Calculated properties

Within transition-state theory on r2SCAN+rVV10, the reaction O-H* + InMe2(dmp) → O-InMe2* + NMe2Pr (first ligand exchange; dmp = 3-dimethylaminopropyl) on hydroxylated bixbyite In2O3(111), with 3.4 bridging OH per nm² (1.78 nm² cell) (remark: this method missed its lab check on barriers; a higher saddle may lie on the way) is found to have a log10 k (s⁻¹) for barrier crossing from the adsorbed state, 100 °C of 2.6, a log10 k (s⁻¹) for barrier crossing from the adsorbed state, 200 °C of 4.7, a log10 k (s⁻¹) for barrier crossing from the adsorbed state, 300 °C of 6.0 and a log10 k (s⁻¹) for barrier crossing from the adsorbed state, 400 °C of 6.9. gaseous SiMe2(nBu) (name: butyldimethylsilicon) was studied in binary-encounter-Bethe (BEB) theory on G0W0 levels//ωB97X-D3(BJ) (remark: not checked against measurements), where its σ_ion (total, electron impact, 50 eV) equals 21.6 Å², its σ_ion (total, electron impact, 70 eV) equals 22.4 Å², its σ_ion (total, electron impact, 100 eV) equals 21.4 Å², its σ_ion (total, electron impact, 200 eV) equals 16.5 Å², its σ_ion (total, electron impact, 500 eV) equals 9.43 Å² and its σ_ion (total, electron impact, 1000 eV) equals 5.66 Å². HfO2 (polar orthorhombic, No. 29) doped with Y and P on 6.25% and 6.25% of the cation sites respectively (stress-free, one quasi-random Hf28Y2P2O64 cell, uniform polarization reversal through the tetragonal structure) was studied in r2SCAN+rVV10 (remark: not checked against measurements; the path passes a structure below both polar states; the tetragonal structure is distorted), where its energy barrier for polarization reversal equals 37.9 meV per formula unit. The band of the rock of CH3 bonded to Si (the highest in wavenumber of 3 such; one mode per cell) at the reacting site after the step O-H* + O-SiMe2(NMe2)* → (O)2SiMe2* + HNMe2 (earlier: SiMe2(NMe2)2 binds at O-H and loses NMe2 as HNMe2) on surface-hydroxylated α-Al2O3(0001) with bridge-bonded OH at an areal density of 15.3 nm⁻² (1.4 nm² cell) was studied in r2SCAN+rVV10 (remark: such values missed their lab check in r2SCAN+rVV10; the product may have lower forms), where its harmonic wavenumber equals 860 cm-1. A hydroxyl's H at interstitial H (charge +1) in amorphous Ga-Zn oxide (Ga:Zn = 5:1) was studied in DFT-r2SCAN (remark: such values missed their lab check, which had only other elements; a learned potential made the glass; some sites include a lasting rearrangement of the glass), where its mean abs(C_Q) for ²H over 33 sites equals 0.233 MHz, its smallest ²H NMR quadrupolar coupling magnitude C_Q in a set of 33 sites equals 0.111 MHz, its unsigned quadrupolar coupling C_Q of the ²H nucleus, greatest value among 33 sites equals 0.294 MHz, its 1σ dispersion in the magnitude of C_Q (e²qQ/h) for ²H over 33 sites equals 0.049 MHz, its average absolute quadrupolar coupling constant C_Q of H-2, 24 sites with its O bonded to 2 Ga equals 0.230 MHz and its arithmetic mean of the ²H C_Q magnitudes at the 3 sites where the O carrying the H is bound to 2 Ga and 1 Zn equals 0.273 MHz. Within PBEsol on HSE06 geometries, Pd substituting for Ga in GaN (gallium(III) nitride) (charge 0, spin 3/2, about C3v symmetry, nucleus: Ga with 4 N at 1.93 to 1.95 Å, 3.21 Å from the atom with the most spin, mean of 6 alike) is found to have an e²qQ/h for ⁶⁹Ga of -4.46 MHz and a N↑ − N↓ in the atom's Voronoi cell of 0.010 electrons. Within harmonic transition-state theory on optB88-vdW//rev-vdW-DF2, the reaction MoO2(acac)2* → MoO2(acac)* + acac* on Mo(321) precovered with 1.2 acac per nm² (1.67 nm² cell, acac: acetylacetonate) (remark: the same calculation in rev-vdW-DF2 missed its lab check on clean surfaces' barriers; the barrier may be far too high, as the path may not begin at the reactant's lowest pose; DFT didn't follow the whole path; may be too fast, as any rise to the separated fragments isn't counted) is found to have a 200 °C forward rate constant, log10(k/s⁻¹) of 8.5, a 300 °C forward rate constant, log10(k/s⁻¹) of 9.2, a 400 °C forward rate constant, log10(k/s⁻¹) of 9.8 and a log10 of the reactive sticking coefficient at 300 °C, neglecting site blocking by the layer of 0.0. Within r2SCAN+rVV10, a surface Ti atom (bonded to 5 N, and to O of the adsorbate; 0.1 Å above the adsorbate-free surface's top heavy atom) beside reacted SOCl2 (split into OS (on Ti) and 2 × Cl (on Ti)) on bare TiN(100) surface (coverage 0.86 per nm²) (remark: other products may be lower) is found to have a smallest bond length d(Ti–N) of 2.14 Å, a maximum Ti–N bond length of 2.26 Å and a r(Ti_surf–O_ads) of 1.86 Å. Within r2SCAN on r2SCAN+rVV10 geometries, the adsorbed product of the step AlMe3 → AlMe2* + Me* on clean (10-10) surface of wurtzite ZnO (coverage 0.75 per nm²) (remark: the product may have lower forms) is found to have a ΔE_vac relative to the adsorbate-free surface of -0.03 eV. Within HSE06 on r2SCAN geometries, a metal with a share of the trapped electrons at interstitial H (charge -1; with two electrons trapped on metals) in amorphous In-Ga-Zn-O (In:Ga:Zn = 1:4:1) (remark: such values missed their lab check, which had only other elements; a learned potential made the glass; some sites may ionize in a larger cell; some sites aren't minima in HSE06; most sites include a lasting rearrangement of the glass; most sites are probably less stable than at charge +1) is found to have a mean absolute ¹¹⁵In NQCC (C_Q) for the 8 sites with 5 O in the first coordination shell of 268 MHz. Within DFT-r2SCAN, cleavage fracture on (10-10) planes in BN (boron nitride) (P63mc) (wurtzite structure, cut between atomic planes 1.47 Å apart, with B and N outermost on both sides) is found to have a rigid-body separation energy E_sep at a crack opening of 1.05 Å of 6.529 J/m², a rigid-body separation energy E_sep at a crack opening of 1.4 Å of 7.475 J/m², a rigid-body separation energy E_sep at a crack opening of 1.9 Å of 8.021 J/m², a rigid-body separation energy E_sep at a crack opening of 2.6 Å of 8.282 J/m², a rigid-body separation energy E_sep at a crack opening of 3.6 Å of 8.384 J/m² and an ideal work of separation (rigid, fully separated) of 8.400 J/m². A C atom (bonded to 2 H, N and C; one of 2 alike) of intact adsorbed HNEt2 on Ir(111) surface with a 1/4 ML (2×2) oxygen overlayer in fcc hollow sites (coverage 0.98 per nm²) was studied in r2SCAN ΔSCF on r2SCAN+rVV10 geometries (remark: its lab check passed, but had no case like this), where its C 1s core-level binding energy (CLBE, Fermi-level reference, aligned to one measured peak) equals 285.04 eV. An In atom (neighbours O at 2.11, 2.14, 2.19, 2.24, 2.27 and 2.40 Å; nearest metal Ga at 2.93 Å; 4.45 Å from the defect) at an O vacancy holding one H (charge 0; as H on metal; the missing O was bonded to 1 In and 2 Ga; nearest metals In at 2.1 Å, Ga at 2.1 Å, Ga at 2.2 Å, Ga at 3.1 Å and In at 3.4 Å) in amorphous In-Ga-O with In:Ga = 1:1 was studied in DFT-r2SCAN (remark: not checked against measurements; a learned potential made the glass; this method's Ga and In couplings were 30 to 70% too small in two measured radicals; the isotropic part lacks core polarization; this form is never the stable one in HSE06), where its A_iso(¹¹⁵In) equals 77.3 MHz, its principal value of A(¹¹⁵In) with the smallest magnitude equals 75.2 MHz, its principal value of A(¹¹⁵In) with the second-largest magnitude equals 75.4 MHz and its ¹¹⁵In HFCC (largest-magnitude principal component) equals 81.4 MHz. the protonolysis reaction Ta(CH3)2(OH)Cl2(g) + H2O(g) → Ta(CH3)(OH)2Cl2(g) + CH4(g) was studied in PW6B95-D3(BJ)//ωB97X-D3(BJ) (remark: the same calculation in ωB97M-V missed its lab check on transition metals' reaction enthalpies), where its enthalpy change from reactants to products at 298 K equals -148.6 kJ mol⁻¹. Within r2SCAN+rVV10//rev-vdW-DF2, scission of surface-bound CH2NH2 into surface-bound CH2 and NH2 on Pt(111) (remark: not checked against measurements) is found to have an energy of reaction with all species adsorbed separately of 0.47 eV. TiAl (titanium aluminide) (P4/mmm) (L10 structure, in shear on (001) along [100], other stresses relaxed) was studied in DFT-r2SCAN (remark: run without spin, though a magnetic state lies lower at the highest stress; past the first instability in r2SCAN), where its min. phonon freq. (21% shear strain, small-supercell q-points, excl. Γ acoustic modes, imaginary if < 0) equals -1.89 THz. Within HSE06-D3(BJ)//r2SCAN+rVV10, the etch step (*Si)(*SiH)2SiCl + HF(g) → (*Si)(*SiH)SiClF + *SiH2 (HF breaking the Si-Si chain bond) on hydrogen-terminated silicon (110) with one Si-H bond per top-layer atom (1.25 nm² cell) (remark: r2SCAN+rVV10 missed its lab check on barriers) is found to have a forward barrier from the adsorbed state of 2.32 eV, a saddle-point energy relative to the separated-reactant asymptote of 2.11 eV and a back-reaction barrier of 1.76 eV. Within r2SCAN-D4/SMD//B3LYP-D4, HBr attack on a Cd(OH)(H2O)2-SH cluster representing CdS with Cd–S bond rupture in aqueous medium (3 further explicit waters, etchant at 1 mol/L, its parts already together, a path on which the metal first binds the new group) (remark: this method missed its lab check; the metal has fewer neighbors than in many solids, so may react far more easily than its film; the metal may hold too few waters; ωB97M-V's barriers on metals are below measured ones) is found to have an activation free energy at 25 °C (largest rise from the reactants or any earlier minimum) of 53.8 kJ mol⁻¹ and a log10(k_Eyring/s⁻¹) per bond at 25 °C with 1 mol/L pre-associated etchant of 3.4. Cu3Sn (100) (Pmmn) (D0a structure, axes b < c < a, 16.4 Å slab, relaxed in the 1×1 cell, cut between atomic planes 1.35 Å apart, with Cu and Sn outermost on one side and Cu on the other, on the side cut with Cu and Sn outermost, for the outermost Sn atom) was studied in DFT-r2SCAN, where its out-of-plane displacement Δz from the bulk site (positive outward) equals 0.10 Å, its in-plane shift Δr_∥ from the bulk lattice site equals 0.05 Å, its Bader effective charge Q equals 0.22 e and its minimum Sn-Cu distance equals 2.655 Å. the reaction Ru(chd)(CO)3* + O* → Ru(CO)3* + cyclo[CH(O)CH2CH2CHCHCH]* on Ru(10-15) precovered with 5.9 O per nm² (1.69 nm² cell, chd: 1,3-cyclohexadiene) was studied in harmonic transition-state theory on rev-vdW-DF2 (remark: this method missed its lab check on clean surfaces' barriers; a ligand is bound by another atom than usual; the layer rearranges into a higher form than its reference, and a lower one may exist; an adsorbed state may be short-lived; the barrier may be far too high, as the path may not begin at the reactant's lowest pose; the search may have missed a lower arrangement of the layer; only an estimate, as no saddle converged; may be too fast, as any rise to the separated fragments isn't counted), where its log10 of the forward rate coefficient in s⁻¹ per surface site at 200 °C, for unit coverages of the reactants equals -6.4, its log10 of the forward rate coefficient in s⁻¹ per surface site at 300 °C, for unit coverages of the reactants equals -2.8 and its log10 of the forward rate coefficient in s⁻¹ per surface site at 400 °C, for unit coverages of the reactants equals -0.3. Within LAK on r2SCAN geometries, a Ga atom (bonded to 4 O at 1.79 to 1.92 Å) in amorphous In-Ga-O with In:Ga = 1:5 (defect-free, quenched sample 5) (remark: such values missed their lab check; a learned potential made the glass) is found to have a quadrupole interaction constant C_Q of the ⁷¹Ga nucleus of 23.6 MHz. Pt_Ni in FM Ni(111) (site depth 2.0 Å) was studied in r2SCAN+rVV10 on rescaled rev-vdW-DF2 geometries (remark: the same calculation in rev-vdW-DF2 missed its lab check on pure metals), where its E_f(Pt_Ni) vs. solid Pt and FM bulk Ni equals -0.06 eV and its energy of segregation from the corresponding site 4.0 Å deep to this site (negative if favorable) equals 0.15 eV. Within r2SCAN on r2SCAN+rVV10 geometries, a free-standing (101) film of 6 cation layers cut from tetragonal (P42/nmc) Hf0.5Zr0.5O2 (indexed on a 3.6 × 3.6 × 5.2 Å cell, Hf and Zr in alternate planes, bare, doped with 2 Sc for Hf and 1 O vacancy per 45 Å² cell, dopants in the middle layers) (remark: not checked against measurements; the doped film is only metastable; includes a rearrangement of a face) is found to have a Sc doping energy relative to bixbyite Sc2O3 as reactant and monoclinic HfO2 as product of 0.329 eV per Sc and a magnitude of the dopant-induced change in the vacuum potential step across the slab of 0.35 eV. Co substituting for Ge in rutile germania (P42/mnm) (net spin 1 μB at charge 0 and 0 μB at charge -1) was studied in DD-r2SCAN (remark: a lower electronic state was found), where its (0/−) CTL above the VBM equals 1.54 eV and its (0/−) CTL below the CBM equals 3.46 eV.